Calculated properties

formula & space group & functional & result \\
\hline
MgCdSn$_2$O$_6$ & R3 & HSE06 & calculated band gap 3.23 eV \\
Y$_3$GaGe$_2$ & Cmcm & PBE & net moment 0.00 μB per atom \\